Simulation summary

Calculations on ZrCoRh₂ (I4/mmm, no. 139) with r2SCAN meta-GGA yield a density of 9.75 g/cm³ and a cohesive energy of 5.80 eV/atom.